Li2MgSnS4 (Pmn21, no. 31)
functional: r2SCAN+rVV10
magnetic moment: 0.0 μB/atom

WAg8Ge7Si8P24 (Cm, no. 8)
functional: r2SCANh
remark: the magnetic order is undecided
maximum local magnetic moment: 0.24 Bohr magnetons
magnetisation μ0M: 0.00 T